First-principles data

AuPSr2 (space group R3m)
functional: optB88-vdW
remark: without LO-TO splitting
highest Γ-point phonon frequency: 225 cm^-1

ScAsO4 (space group P21/c)
functional: r²SCAN
bulk modulus: 207 GPa

layered hexagonal MgMoN2, +1.6% [11-20] uniaxial strain, lateral dimensions fixed
functional: r²SCAN
energy difference ΔE with respect to the unstrained lattice: 4.108 meV/atom
uniaxial tensile stress (negative in compression): 8.739 GPa

Pt2SrTa2 (space group I4/mmm)
functional: GGA-PBEsol
average volume per atom: 21.6 Å³/atom

Ag2Au2BaMg4Sr (space group Amm2)
functional: rVV10
electronic density of states near the Fermi level (within about 0.4 eV): 0.526 states/eV per atom
mixing energy relative to BaMg2AuAg and SrMg2AuAg in the I4mm structure: 3.914 meV/atom

PtCu2Al (space group F-43m)
functional: SevenNet-0 (machine-learned potential)
lowest optical phonon frequency at Γ (imaginary shown as negative): 112.4 cm^-1

GaGeMn (space group P4/nmm), +2.25% [110]/[001] shear strain
functional: PBEsol+SOC
electronic density of states near the Fermi level (within about 0.2 eV): 0.486 states/eV per atom
largest on-site spin moment: 2.333 μB
maximum on-site orbital magnetic moment (absolute value): 0.020 μB
measured: unstrained GaGeMn (Cu2Sb type, P4/nmm): ordered moment 1.66 μB (for Mn, M(I) site)

CuMo2Ti (space group F-43m)
functional: MACE-MPA-0 (machine-learned potential)
bulk modulus: 183 GPa